reaction of [Cu(H₂O)₄]⁺ with C₂H₂N₃⁻ in water yielding dissolved [Cu(C₂H₂N₃)(H₂O)] plus 3 H₂O, ligand, in any protonation state: 1,2,3-triazole / PBE0-D3(BJ)/SMD//B3LYP-D4 with no outer waters (remark: the same calculation in ωB97M-V/SMD missed its lab check; the method's mean absolute error on like measurements is 8.8 log units) / decadic logarithm of the complexation constant at 25 °C 14.0
substitution of NH₃ for H₂O in aqueous [Pb(NH₃)₃(H₂O)₂]²⁺ to form [Pb(NH₃)₄(H₂O)]²⁺ / ωB97M-V/SMD//B3LYP-D4 with 12 explicit outer waters plus a DLPNO-CCSD(T) correction found without them (remark: the same calculation in ωB97M-V/SMD missed its lab check; the method's mean absolute error on like measurements is 2.3 log units) / decadic logarithm of the complexation constant at 25 °C 1.1
the aqueous equilibrium [Fe(NH3)4(H2O)2]³⁺ + NH3 ⇌ [Fe(NH3)5(H2O)]³⁺ + H2O / ωB97M-V/C-PCM//B3LYP-D4 with no outer waters (remark: the same calculation in ωB97M-V/SMD missed its lab check) / decadic logarithm of the complexation constant at 25 °C 3.8
the aqueous equilibrium [Ce(C2H3O2)(H2O)7]²⁺ + C2H3O2⁻ ⇌ [Ce(C2H3O2)2(H2O)6]⁺ + H2O, ligand, in any protonation state: acetate / ωB97M-V/C-PCM//B3LYP-D4 with no outer waters (remark: the same calculation in ωB97M-V/SMD missed its lab check) / decadic logarithm of the complexation constant at 25 °C 12.4